HfC [Fm-3m], Ni on Hf's site
functional: r²SCAN
Bader charge on Ni: 0.74 e
atomic magnetic moment of nickel: 0 μB
trace of the relaxation volume tensor: -5.4 Å3
closest Ni-C contact: 2.29 Å

Nb4N3 [I4/mmm, no. 139], vacancy-mediated migration of Ni, occupying the Nb lattice site, associated with a missing Nb atom
functional: r²SCAN
net Bader charge of the Ni atom in the transition state: 0.49 e
local magnetic moment on Ni in the transition state: 0.9 μB
relaxation volume ΔV_rel at the transition state: -5.8 Å3
d_min(Ni-N) at the TS: 2.00 Å